First-principles data

Within r²SCAN, orthorhombic In2P3N7 in Cmc21 is found to have a shear modulus μ of 57 GPa and a Young's modulus of elasticity of 147 GPa.